Calculated properties

According to DFT-r2SCAN, Ga on Si's site near the interface of amorphous SiO2 on amorphous InGaZnO4 (0.1 Å into the amorphous SiO2 from interface 1, at a site bonded to 4 O) (remark: one site in one model; the same calculation in HSE06 missed its lab check) has a transition level above valence band of amorphous InGaZnO4 (0/-1) of 0.31 eV.